Q: What does DFT (PBEsol) give for a neutral Mn vacancy in triclinic sodium manganese dioxide (P-1) (cell size N_atoms = 24)?
A: The net spin magnetisation per cell is 5 μB and the largest atomic spin magnetic moment is 3.408 μB.